Computed values

At the BEEF-vdW on rev-vdW-DF2 geometries level, an ordered monolayer of the amine C10H6F17N (R-NH2 → RNH2*, R = 1H,1H,2H,2H-perfluorodecyl) on bare hexagonal La2O3(0001) (3.74 molecules per nm², 2 per cell) (remark: not checked against measurements) shows a per-molecule reaction energy ΔEr (from the uncoated surface and gaseous reactant, ΔEr < 0 favorable) of -1.38 eV.

According to rev-vdW-DF2, an ordered monolayer of the phosphonic acid C11H25O4P (R-PO(OH)2 → RPO3H* + H*, R = 11-hydroxyundecyl, H* on a surface anion) on uncoated GaN(10-10) substrate (Γ = 3.04 molecules nm⁻², 1/cell) (remark: not checked against measurements; protons moved, so the layer isn't quite the equation's product) has a per-molecule reaction energy ΔEr (from the uncoated surface and gaseous reactant, ΔEr < 0 favorable) of -6.02 eV and a monolayer formation energy per unit area from the uncoated surface and the gas (negative if favourable) of -18.3 eV/nm².

At the BEEF-vdW on rev-vdW-DF2 geometries level, an ordered monolayer of the carboxylic acid C5H10O2 (R-COOH → RCOO* + ½ H2, R = butyl) on adsorbate-free Cu(110) surface (Γ = 5.58 molecules nm⁻², 1/cell) (remark: not checked against measurements; a thicker slab binds a little more weakly) shows a per-molecule reaction energy ΔEr (from the uncoated surface and gaseous reactant, ΔEr < 0 favorable) of -0.95 eV.